Calculated properties

electron-induced fragmentation of gas-phase IrI into I⁺, a neutral iridium atom and 2 outgoing electrons by B2GP-PLYP-D3(BJ)//ωB97X-D3(BJ) (remark: not checked against measurements; includes a large, rough spin-orbit shift) => thermochemical threshold energy at 0 K 12.88 eV
monoclinic HfO2 (-111), hydroxylated to 2.3 terminal and 2.3 bridging OH per nm², with 0.8 HF adsorbed per nm², A = 1.31 nm² per surface cell by RPBE//r²SCAN+rVV10 => shift of the vacuum level from the unmodified surface (against the potential deep in the slab) 0.00 eV
bis(N,N'-diisopropylacetamidinato)cobalt adsorbed on hydroxylated α-Al2O3(0001), with 15.3 bridging OH per nm², molecular adsorption, coverage 0.73 nm⁻² by HSE06-D3//r²SCAN+rVV10 (remark: not checked against measurements) => adsorption energy (negative if bound) -1.35 eV
the gas-phase dissociation SiH3(SH) → SiH2(SH) + H by ωB97M-V//ωB97X-D3(BJ) (remark: not checked against measurements) => bond dissociation energy at 0 K 3.83 eV
model SiOCH: methylated a-SiO2, 2.8 Si-CH3 nm⁻², 1.4 OH nm⁻², reaction [C4H12NSi]* + Ru(cymene)(chd) → [C4H12NSi]Ru(cymene)* + chd (Ru(cymene)(chd) = (1,3-cyclohexadiene)(p-cymene)ruthenium) at a full inhibitor layer of bis(dimethylamino)dimethylsilane (bound by SiMe2(NMe2)2 + H* → SiC4H12N* + C2H7N; 0.7 per nm²), slab cell with a surface area of 1.45 nm² by ωB97M-V//r²SCAN+rVV10 (remark: not checked against measurements; one patch of a glass that a learned potential made; the slab may have a lower form) => reaction energy (from the separated reactants to the separated products) 1.99 eV
P-doped Σ9 (114)[1-10] symmetric tilt grain boundary in bcc W, substituted for the most compressed W atom, one solute atom per 0.85 nm² of grain boundary by r2SCAN meta-GGA (remark: this method missed its lab check) => segregation energy from a substitutional site in bulk W (negative if bound) -2.57 eV
amorphous In-Ga-Zn-O (In:Ga:Zn = 3:1:2), O atom (bonded to 3 In and 1 Ga at 2.00 to 2.45 Å), pristine structure from quench run 6 by r2SCAN meta-GGA (remark: such values missed their lab check; a learned potential made the glass) => quadrupole coupling C_Q of ¹⁷O -1.97 MHz, field-gradient asymmetry η 0.54
amorphous In-Ga-Zn-O (In:Ga:Zn = 1:3:2), In atom (bonded to 5 O; 1.98 Å from the defect) at an O vacancy (charge +2; the missing O was bonded to 2 In and 2 Zn; nearest metals In at 2.0 Å, In at 2.2 Å, Zn at 2.7 Å, Zn at 3.2 Å and Zn at 3.7 Å) by HSE06 on r²SCAN geometries (remark: such values missed their lab check, which had only other elements; a learned potential made the glass) => quadrupole coupling C_Q of ¹¹⁵In -167 MHz
gas-phase protolytic ligand exchange between MoF6 and (CH3)2NNH2 forming Mo(CH3N(CH3)NH)F5 and HF by ωB97M-V//ωB97X-D3(BJ) (remark: this method missed its lab check on activation energies) => activation enthalpy at 298 K (from separated reactants, singlet path) 27.2 kJ/mol
SiGe (space group F-43m) doped with N to 1.5×10²¹ cm⁻³ (6.25% substitution of Ge), ordered alloy, periodic dopants (q = 0, site sym. 3m), undoped r2SCAN cell, w/o SOC by TASK on r²SCAN geometries (remark: not checked against measurements) => calculated band gap of the undoped host 1.106 eV
amorphous In-Ga-Zn-O (In:Ga:Zn = 2:1:3), Zn atom (bonded to 4 O; 3.51 Å from the defect) at an O vacancy (charge +2; the missing O was bonded to 1 In, 1 Ga and 2 Zn; nearest metals Zn at 1.8 Å, In at 2.1 Å, Zn at 2.5 Å, Ga at 2.7 Å and Zn at 3.1 Å) by HSE06 on r²SCAN geometries (remark: such values missed their lab check; a learned potential made the glass; includes a lasting rearrangement of the glass) => quadrupole coupling C_Q of ⁶⁷Zn 31.6 MHz
amorphous In-Ga-Zn-O (In:Ga:Zn = 2:1:2), O atom (bonded to 3 In and 1 Zn; 3.39 Å from the defect) at an O vacancy (charge +2; the missing O was bonded to 2 In, 1 Ga and 1 Zn; nearest metals Ga at 2.1 Å, Zn at 2.4 Å, In at 2.4 Å, In at 2.6 Å and Ga at 3.2 Å) by LAK on r²SCAN geometries (remark: such values missed their lab check; a learned potential made the glass) => quadrupole coupling C_Q of ¹⁷O 1.07 MHz